Calculated properties

r²SCAN predicts that the neutral Mg vacancy (VMg) in rhombohedral MgZnO2 (space group R3m) (28-atom cell, μi = μi(pure element)) has a formation energy of 9.02 eV.